Computed values

lanthanum yttrium oxide (P2_1/m, monoclinic)
functional: mBJ
remark: doubtful
electron effective mass m*: 6.47 m0

Pb2Zn2S3Se (P3m1, trigonal)
functional: DFT-PBEsol
electron effective mass m*: 0.64 m0

tetragonal SrSnO3 (I4/mcm), +0.75% uniaxial strain along [001]
functional: DFT-PBEsol
electron effective mass m*: 0.29 m0

PbSi2N4 (Pm, monoclinic)
functional: GFN1-xTB (tight binding)
electron effective mass m*: 1.01 m0